Computed values

Task: estimate the r²SCAN result for an O atom (of a hydroxyl; neighbours In at 2.20 Å (which has 6 O), In at 2.21 Å (6 O), In at 2.38 Å (5 O); H at 0.967 Å; 0.97 Å from the defect) at interstitial H (charge +1; as a hydroxyl; nearest metals In at 2.6 Å, In at 2.7 Å, In at 2.7 Å, In at 3.0 Å and In at 3.1 Å) in amorphous In-Ga-Zn oxide (In:Ga:Zn = 4:1:1) (remark: such values missed their lab check; a learned potential made the glass).
Answer: ¹⁷O QCC (C_Q) -6.50 MHz and quadrupolar asymmetry parameter ηQ 0.55

Q: What does HSE06 on r²SCAN geometries give for an O atom (bonded to 3 In and 1 Zn; 3.28 Å from the defect) at an O vacancy holding one H (charge +1; as H on metal; the missing O was bonded to 3 In and 1 Zn; nearest metals Zn at 2.0 Å, In at 2.3 Å, In at 2.4 Å, In at 2.8 Å and In at 2.8 Å) in a-In–Ga–Zn–O with cation ratio In:Ga:Zn = 5:1:6 (remark: such values missed their lab check; a learned potential made the glass)?
A: The ¹⁷O QCC (C_Q) is -1.94 MHz.